Simulation summary

Within r²SCAN, the (331) surface of LiH in F-43m (remark: may be polar) is found to have a specific surface energy of 0.75 J/m2.
Within r²SCAN, the spinel Y$_2$MgTe$_4$(100) surface (alternative termination) (remark: may be polar) is found to have a specific surface energy of 0.52 J/m2.